Calculated properties

r2SCAN run on Pd at the Σ9 (221)[1-10] symmetric tilt grain boundary in fcc Cu, one solute atom per 0.77 nm² (remark: not checked against measurements) finished: free-surface segregation energy from a substitutional site in bulk Cu (negative if bound) (solute left where the cleavage finds it) = -0.12 eV